Calculated properties

[DFT (PBEsol)] pyrite-type CdSe2, biaxial ε_∥ = -1%, (001) plane: electron band mass = 0.38 m_0